Computed values

Calculations on a defect pair of Nb on the Zr site and Y on the Zr site in m-zirconium dioxide (charge +1, spin 1/2, about C1 symmetry, nucleus: O with 1 Nb at 1.89 Å, 1 Zr at 2.23 Å and 1 Y at 2.24 Å, 2.86 Å from the atom with the most spin) with HSE06 hybrid DFT yield a net p spin on the atom (in its PAW sphere) of 0.021 electrons.